formula, symmetry, case, method, result
HfNbC2, "R-3m, No. 166", "+3% biaxial strain in the (11-20) plane, other dimensions held", GGA-PBEsol, electron-phonon mass enhancement parameter λ 0.682; electron mean free path at 300 K 4.226 nm
In3GaP2As2, "Amm2, No. 38", -, HSE, maximum first-shell P–neighbour separation r_max 2.588 angstrom
eta-AuSn4, "Ccce, No. 68", +0.8% biaxial strain in the (001) plane, HSE03+SOC, density of electronic states g(E) within roughly 0.2 eV on either side of the Fermi level 0.412 states/eV per atom; E_strain 1.126 meV atom⁻¹; ⟨σ∥⟩ (tension positive) 0.784 GPa
BaVNiP2, I-4m2, -0.8% biaxial strain in the (110) plane, SevenNet-0 (machine-learned potential), atomic volume 19.1 Å3/atom